DFT results

Si (silicon), H–Au complex (H_i–Au_Si), charge +1, spin 1/2, about C1 symmetry, nucleus: Au with 1 H at 1.73 Å and 4 Si at 2.36 to 2.60 Å, part of the defect, 2.49 Å from the atom with the most spin by hybrid DFT (HSE06) (remark: transition-metal guests' couplings missed their lab check; rough, as it's sensitive to the k-mesh) => isotropic hyperfine parameter a for ¹⁹⁷Au -31.5 MHz, ¹⁹⁷Au anisotropic hyperfine coupling b (A∥ = a + 2b) 18.1 MHz